Calculated properties

PBEsol gives CdHgSe2 (R3m) a volume of 28.6 Å³/atom.

PBEsol gives ordered Zr0.5Hf0.5O2 (No. 119) (biaxially strained by -1.5% in the (001) plane) an out-of-plane strain normal to (001) of 2.004 %.